Calculated properties

| crystal | symmetry | method | remark | result |
|---|---|---|---|---|
| MgLiTe2 | Amm2 | DFT (LDA) | - | density of electronic states g(E) within roughly 0.2 eV on either side of the Fermi level 0.421 states/eV per atom; average Fermi velocity 6.520 10⁵ m/s |
| GaIr2Mg | No. 123 | BLYP | doubtful | average Fermi velocity 9.270 10⁵ m/s |